DFT results

1. silicon, complex of boron on a lattice site and bismuth on a lattice site (B_Si–Bi_Si), charge 0, C3v symmetry, local vibrational mode: the only one, 2-fold degenerate: DFT (r2SCAN) harmonic frequency ω 651 cm^-1, vibrational wavenumber in the harmonic approximation using a cell with 64 sites and a single k point 654 cm^-1, harmonic vibrational frequency with the defect's ¹¹B replaced by ¹⁰B 676 cm^-1